Crystal; Space group; Case; Method; Magnetic moment [μB per atom]
Sc2Co3Ir3B4; P6/mmm; +2.25% shear strain between [1-100] and [0001]; DFT-r2SCAN; 0.15